the bands' velocities (r²SCAN, with PBEsol's spin-orbit correction) run on Zr6ZnSn [Pm-3] finished: r2SCAN plasma frequency = 3.37 eV
r²SCAN+rVV10 run on potassium strontium nitride KSrN4 [I41/amd] finished: current spin polarization (I_maj − I_min)/(I_maj + I_min) = 0.00 %, rms group velocity of electrons at the Fermi energy = 2.36 10⁵ m/s, minimum plasma frequency over all directions = 1.71 eV, ρ0λ = 37.5 10⁻¹⁶ Ω m², resistivity–mean free path product along the most favorable axis = 32.6 10⁻¹⁶ Ω m², resistivity scaling figure of merit ρ0 × λ (worst axis) = 40.6 10⁻¹⁶ Ω m²